At the r²SCAN+D3(BJ) level, Hf$_{2}$VS$_{2}$Se$_{4}$ [P3m1] shows a formation energy of -1.36 eV per atom.
According to AM05, Pb$_{5}$S$_{4}$Se [I4/mmm] has a formation energy of -0.51 eV per atom.